| Formula | Space group | Case | Functional | Remark | Result |
|---|---|---|---|---|---|
| CH3C(CH2)O adsorbed on Cu(111) | - | - | r2SCAN+rVV10//rev-vdW-DF2 | the same calculation in rev-vdW-DF2 missed its lab check | formation energy referenced to gas-phase CH$_{4}$, H$_{2}$O and H$_{2}$ 2.91 eV |
| gaseous SnF(NH2) | - | name: amidofluorotin | ωB97M-V//ωB97X-D3(BJ) | - | N 2p weight in the hole orbital created by vertical ionization 89 %; Sn 5p weight in the hole orbital created by vertical ionization 8 %; root-mean-square (RMS) radius of the orbital from which the electron is removed in vertical ionization 1.2 Å |
| α-quartz SiO2(0001) with 9.7 F per nm² | - | etch step (*O)2SiF2 + ClF3(g) → (*O)SiF3 + *OClF2 (ClF3 breaking the Si-O back bond), 1.44 nm² cell | rev-vdW-DF2//r2SCAN+rVV10 | r2SCAN+rVV10 missed its lab check on barriers; a lower path may exist; other bonds change too | reverse barrier 0.58 eV |
| La$_{2}$Si$_{2}$O$_{7}$ (amorphous) | - | reaction Si-O + H2O → Si-OH + H-O of one molecule with one Si-O bond, at one 1.62 Å bond picked for a low product, with the attacked Si bonded to 4 O, and the leaving O to 1 Si and 2 La at angles of 100° and 145° to the bond | PBE0-D3(BJ) on r2SCAN+rVV10 geometries | a learned potential made the glass; a higher saddle may lie on the way | calculated zone-centre energy gap of the cell at the reaction's saddle point 6.72 eV |
| a-SiCN:H (39 at.% H, Si$_{36}$N$_{22}$C$_{28}$H$_{54}$) | - | one Ne atom, at one cell's bottleneck, centred 2.17 Å from the nearest atom of the undisturbed glass, closest contact Ne to H 2.28 Å | PBE0-D3(BJ) on r2SCAN+rVV10 geometries | not checked against measurements; the glass is a bond-switching model | percolation barrier for permeation through the glass, measured from the free gas 0.06 eV; migration energy E$_{m}$ (deepest site to the peak of the lowest-barrier path across the glass) 0.14 eV |
| gas-phase dissociative electron attachment e⁻ + ZnMe(OPh) → ZnMe⁻ + OPh | - | - | r2SCAN-D4//ωB97X-D3(BJ) | not checked against measurements | thermochemical threshold E$_{th}$(0 K) 2.30 eV |
| CH$_{4}$ adsorbed on the Ni (111) facet | - | - | detailed balance with unit sticking on r2SCAN+rVV10//rev-vdW-DF2 | the same calculation in rev-vdW-DF2 missed its lab check on binding energies | log10 of the rate constant for desorption in s⁻¹ at 200 °C 11.1; log10 of the rate constant for desorption in s⁻¹ at 300 °C 11.2; log10 of the rate constant for desorption in s⁻¹ at 400 °C 11.3 |
| supported Pt_6 cluster on Ru(0001) with a quarter-monolayer (2×2) adlayer of hcp-site O | - | unreacted with the surface | r2SCAN+rVV10 | this method missed its lab check; a larger cell may hold a lower, longer shape; rests on an intact structure that is metastable against reacting with the surface; the program warned about an electronic state; the slab's magnetism may be an artefact | energy of the heaped or upright form less the flat-lying form 0.60 eV |
| gaseous NiCl2(PH3) | - | name: dichloro(phosphine)nickel | PBE0-D3(BJ)//ωB97X-D3(BJ) | the singlet is spin-contaminated, so the true gap may differ much | E(singlet) − E(triplet) 0.30 eV |
| cubic diamond (carbon) | - | F$_{C}$ center, charge +2, spin 1/2, about C3v symmetry, nucleus: C with 4 C at 1.53 to 1.57 Å, 2.31 Å from the atom with the most spin, mean of 6 alike | r2SCAN on HSE06 geometries | - | spin density integrated over the atom's Voronoi cell 0.010 electrons |
| ZrN | Fm-3m | free-standing 0.61 nm diameter [110] nanowire, 8 atoms per repeat, as Zr4N4, 300 K, current along the wire | PBEsol on rescaled r2SCAN geometries | not checked against measurements; gapped, so only thermal carriers conduct and the value is very unsure | ballistic Landauer conductance 0.145 G₀; ballistic conductance per unit area 0.0382 ×10¹⁵ S/m²; Sharvin conductance per unit area relative to the bulk value 0.0334; conductivity normalised by its bulk value at the same constant τ 0.0053 |
| a-HfO$_{2}$ slab with 6.7 surface OH per nm² | - | reaction O-H* + HfCl4 → O-HfCl3* + HCl at a full inhibitor layer of butylphosphonic acid (bound by BuPO3H2 + OH* → PC4H10O3* + H2O; 3.3 per nm²), 1.19 nm² cell, gas at 10 Pa | transition-state theory on optB88-vdW//r2SCAN+rVV10 | not checked against measurements; one patch of a glass that a learned potential made; the top may be a constrained point on the way into the layer; with estimated vibrations | base-10 logarithm of the unimolecular rate constant from the adsorbed state in s⁻¹ at 250 °C 4.4 |
| (0001)-oriented wurtzite-type GaN between B-terminated ZrB$_{2}$(0001) electrodes at zero bias | - | 8 cation planes thick, AlB2-type ZrB2 strained to fit the film, abrupt single-domain model | RPBE on r2SCAN+rVV10 geometries | the same calculation in HSE06 missed its lab check; sensitive to the k-mesh; a band edge is near the Fermi level in r2SCAN+rVV10, so carriers may spill into the film; in GaN, electron barriers came out too high and hole barriers too low | E$_{C}$ − E$_{F}$ at the interface that the polarisation points away from -0.01 eV; electron injection barrier at the electrode to which the polarization points 1.24 eV; Φ$_{p}$ (P pointing away from the interface) 2.00 eV; Φ$_{p}$ (P pointing toward the interface) 0.74 eV |
| gas-phase DEA pathway from C$_{2}$HF to the fragment anion CH⁻ and its neutral counterpart CF | - | parent molecule: fluoroacetylene | ωB97M-V//ωB97X-D3(BJ) | not checked against measurements | thermochemical threshold E$_{th}$(0 K) 6.22 eV |
| gaseous IrCp(SMe2) | - | name: (cyclopentadienyl)(dimethyl sulfide)iridium | ωB97X-D3(BJ) | a ground state's spin is unsure | zero point energy (ZPE) 4.422 eV |
| GaF$_{3}$(01$\bar{1}$2) slab with one more GaF$_{3}$ unit | - | reaction Ga(hfac)* + 2 F* → GaF2(hfac)(g) at the added Ga atom (originally bonded to 6 F), 2.01 nm² cell | r2SCAN+rVV10 | not checked against measurements | E$_{des}$ of the etch product 2.69 eV |
| InGaZnO$_{4}$ (amorphous) | - | reaction Ga-O + H2 → Ga-H + H-O of one molecule with one Ga-O bond, at one 2.13 Å bond picked for a low transition state, with the attacked Ga bonded to 5 O, and the leaving O to 2 Zn, 1 In and 1 Ga at angles of 93°, 121° and 129° to the bond, in the product | r2SCAN+rVV10 | a learned potential made the glass; reducing the cations instead may be far more favourable | Bader charge on the attacked Ga atom 1.74 e; Bader charge of the leaving oxygen -1.26 e; net Bader charge on the reacting molecule's attacking H -0.36 e; QTAIM charge of the transferred H atom 0.57 e |
| interstitial H2O (molecular or as 2 OH) in a-In-Ga-Zn-O with In:Ga:Zn = 2:1:2 | - | at a site beside a void where it rests at charge 0 as two hydroxyls, with O bonded to Zn at 1.90 Å, In at 2.18 Å, and O bonded to Zn at 2.06 Å, Zn at 2.16 Å, Zn at 2.22 Å, Fermi level at the conduction band minimum, against water vapour | r2SCAN | a learned potential made the glass; not checked against measurements, and a related check on crystals missed; without dispersion; one site in one model; includes a lasting rearrangement of the glass | defect formation energy, q = 0 -0.81 eV |
| Hf$_{0.5}$Zr$_{0.5}$O$_{2}$ (polar orthorhombic Pca2₁) doped with Y on 6.25% of the cation sublattice and charge-balanced by vacancies on 1.56% of O sites | - | (001) film at +1% biaxial strain, one quasi-random Hf15Zr15Y2O63 cell, uniform polarization reversal through the tetragonal structure | HSE06 on r2SCAN+rVV10 geometries | the tetragonal structure is no minimum here, so the path may pass by others | calculated E$_{gap}$ (at the transition state) 5.24 eV |
| Gd-Nb co-doped m-HfO$_{2}$ (P21/c), 3.12 cat% Gd and 3.12 cat% Nb | - | stress-free, one quasi-random Hf30GdNbO64 cell | r2SCAN+rVV10 | not checked against measurements | mean high-frequency relative permittivity 4.64 |
| an isolated pair of neutral Ru and Lu atoms | - | lowest electronic state found, head-on collision, by centre-of-mass energy | scalar-relativistic CCSD(T) | not checked against measurements; less sure, as one determinant describes the pair poorly | r$_{min}$ at 1 eV 1.713 Å; r$_{min}$ at 3 eV 1.652 Å; r$_{min}$ at 10 eV 1.526 Å |
| gas-phase dissociative ionization e⁻ + TiEtCl3 → TiEtCl2 + Cl⁺ + 2 e⁻ | - | - | PBE0-D3(BJ)//ωB97X-D3(BJ) | not checked against measurements | thermochemical threshold E$_{th}$(0 K) 17.15 eV |
| amorphous Ta2O5 | - | reaction Ta-O + H2 → Ta-H + H-O of one molecule with one Ta-O bond, at one 1.98 Å bond picked for a low transition state and for a low product, with the attacked Ta bonded to 5 O, and the leaving O to 2 Ta at an angle of 105° to the bond | r2SCAN on r2SCAN+rVV10 geometries | not checked against measurements; a learned potential made the glass; the search is unsure in glasses with a metal | energy of the pre-reaction complex relative to the gas-phase molecule and the bare glass 0.04 eV |
| IrF⁺ + Cl dissociation pathway of isolated IrFCl⁺ | - | - | ωB97M-V//ωB97X-D3(BJ) | not checked against measurements | fragmentation energy at 0 K 3.11 eV |
| Si$_{0.5}$Ge$_{0.5}$(100)-p(2×2) (clean, asymmetric-dimer model) | - | surface Si atom (bonded to Si and 3 Ge; 1.6 Å below the surface's top heavy atom) | HSE06 ΔSCF on r2SCAN+rVV10 geometries | one random arrangement of the alloy | Si 2p3/2 photoelectron peak position on a vacuum-referenced binding-energy scale calibrated with one experimental line 104.20 eV; Si 2p3/2 binding energy shift relative to the substrate peak -0.02 eV |
| orthorhombic tantalum(V) nitride | - | As$_{Ta}$ center, on the 8f site with 6 N neighbours at a mean 2.09 Å | DD-RSH-CAM | - | (4+/3+) defect level above the top of the valence band 0.72 eV; (4+/3+) defect level below the bottom of the conduction band 1.58 eV |
| AlN(0001), with three F for every four top Al atoms | - | surface Al atom (bonded to 3 N, and to Cl of the adsorbate; 1.8 Å below the adsorbate-free surface's top heavy atom) beside reacted AlCl3 (split into AlCl2 (on Al and F) and Cl (on Al)), coverage 1.00 per nm² | r2SCAN+rVV10 | the slab has an unscreened polarization field; other products may be lower | minimum Al–N bond length 1.86 Å; Al-N bond length (max) 1.89 Å; bond length between surface Al and adsorbate Cl 2.30 Å |
| W_Ga + H near the interface of amorphous HfO$_{2}$ on amorphous InGa$_{3}$Zn$_{2}$O$_{8}$ | - | 1.5 Å into the amorphous InGa3Zn2O8 from interface 1 | r2SCAN | one site in one model; includes a wider rearrangement of the stack; not checked against measurements | binding energy (positive if bound) relative to interstitial H 4.9 Å into the amorphous InGa$_{3}$Zn$_{2}$O$_{8}$, Fermi level at the VBM of amorphous InGa$_{3}$Zn$_{2}$O$_{8}$ 0.88 eV; binding energy (positive if bound) relative to interstitial H 4.9 Å into the amorphous InGa$_{3}$Zn$_{2}$O$_{8}$, Fermi level at the CBM of amorphous InGa$_{3}$Zn$_{2}$O$_{8}$ 0.88 eV |
| amorphous TiO2 with 4.1 OH per nm² | - | HfCl4 adsorbed on a full inhibitor layer of acetylacetone (enol) (bound by Hacac + OH* → C5H7O2* + H2O; 2.0 per nm²), less one molecule per cell,, 1.46 nm² cell, gas at 10 Pa | transition-state theory on HSE06-D3(BJ)//r2SCAN+rVV10 | not checked against measurements; a better pose may have been missed; one patch of a glass that a learned potential made; with estimated vibrations | log10 of the equilibrium fractional coverage by the intact molecule at 250 °C, ignoring reactions 0.0 |
| Sc on the Al site at the coincidence interface between Al$_{3}$Sc(111) and N-terminated TaN(0001) in the WC structure | - | substituting on the most open Al site, one antisite atom per 0.87 nm², matched at 1:4 surface cells, rotated by 0°, TaN strained by -1.6% and -1.6% | r2SCAN | not checked against measurements; an idealized interface, with no sites tried inside the TaN | energy change on moving the solute from a substitutional site in bulk Al$_{3}$Sc to the segregation site -0.03 eV |
| amorphous multicomponent oxide with In, Ga and Zn cations in a mole ratio of 3:1:2 | - | O atom (neighbours Zn at 1.86 Å (which has 3 O), In at 2.17 Å (5 O), In at 2.21 Å (5 O), Zn at 2.35 Å (5 O)), defect-free, quenched sample 3, 1 eV broadening, energy scale calibrated to ZnO's measured peak | LAK with a full core hole on r2SCAN geometries | such values missed their lab check; a learned potential made the glass | oxygen K-edge photoabsorption onset (defined by σ reaching 0.25 Mb) 531.40 eV; O K-edge absorption centroid position in the 528–548 eV window 538.22 eV; photon energy of the 1st of 3 absorption maxima at the oxygen K edge 533.2 eV; energy position of oxygen K-edge XANES peak 2 of 3 536.6 eV; O K-edge XAS peak energy E$_{peak}$ (3rd of 3) 538.2 eV |
| a free-standing (-111) film of 6 cation layers cut from monoclinic (P21/c) Hf0.5Zr0.5O2 | - | Hf and Zr in alternate planes, bare, doped with 1 Sr for Hf and 1 O vacancy per 44 Å² cell, dopants in the second cation layer | PBEsol on r2SCAN+rVV10 geometries | not checked against measurements; includes a move of the O vacancy to the surface | dopant formation energy with rock-salt SrO as source and monoclinic HfO$_{2}$ as sink 0.776 eV per Sr; doping-induced change in the vacuum level difference (dopant-side surface minus opposite surface) -0.59 eV |